Simulation summary

DFT (LDA) predicts that ordered Si1.5Ge0.5C (P3m1) (remark: doubtful: it includes the strain energy of another functional's geometry) has an energy of formation of 0.15 eV/atom.

DFT (PBE) gives PbPdS2 (Imma) (remark: doubtful: it includes the strain energy of another functional's geometry) an energy of formation of -0.40 eV/atom.